RbKTeF6 (space group P3), neutral Cu interstitial, 27-atom cell
functional: r2SCAN
net spin magnetization integrated over the cell: 1 μ_B
max. atomic spin moment ms: 0.514 μ_B

monoclinic FeCo2NiB4 (space group Pm, monoclinic)
functional: HSE06
density of states within about 0.4 eV of the Fermi energy: 0.081 states/eV per atom

orthorhombic In5AlP4Sb2 (space group Pmm2, orthorhombic), neutral In-on-P antisite (InP) (site 1 of 3), 24-atom supercell
functional: HSE06
remark: doubtful
net spin magnetization integrated over the cell: 0.000 μ_B

tetragonal copper cobalt germanium sulfide (space group I-42m, tetragonal), Al-on-Ge substitution (AlGe), 1 of 4 replaced
functional: PBEsol+DMFT
remark: not the ground state
largest screened d-shell local moment in the paramagnetic phase: 2.813 μ_B
largest instantaneous d-shell magnetic moment: 2.872 μ_B

rhombohedral HfTiSnS6 (space group R3, rhombohedral), 2D slab, thickness 1 layer
functional: r2SCAN+D3(BJ)
remark: doubtful
heat of formation: -1.22 eV per atom

triclinic Rb5K3Th2Se8 (space group P1, triclinic)
functional: HSE06
theoretical bandgap: 2.50 eV

tetragonal Nb2Co2In(101) surface (space group P4/mbm, tetragonal), film thickness 7.0 Å
functional: MACE-MPA-0 (machine-learned potential)
γ_surf: 1.96 J/m2

monoclinic InGaAlP3 (space group Pm, monoclinic), Ge-on-Ga substitution (GeGa) (site 1 of 2), 1 of 4 replaced
functional: vdW-DF-cx
remark: doubtful
net spin magnetization integrated over the cell: 0.308 μ_B
max. atomic spin moment ms: 0.063 μ_B

rhombohedral Ba4ZrTaRu2O12 (space group R-3m, rhombohedral)
functional: r2SCAN
density of states within about 0.4 eV of the Fermi energy: 0.225 states/eV per atom
spin polarisation near the Fermi level: -99.10 %
max. atomic spin moment ms: 0.950 μ_B

V3W6Cr2, (110) surface slab, ≈8-Å-thick layer, indices in the ordered crystal's lattice basis
functional: r2SCAN
density of states within about 0.2 eV of the Fermi energy: 0.756 states/eV per atom

tetragonal TiPd(110) surface (space group P4/mmm, tetragonal), film thickness 15.8 Å
functional: PBEsol
theoretical bandgap: 0.00 eV

K2NaSbO4 (space group I-4), (100) surface, 12.2 Å film
functional: HSE06
remark: doubtful: it includes the strain energy of another functional's geometry
γ_surf: 0.30 J/m2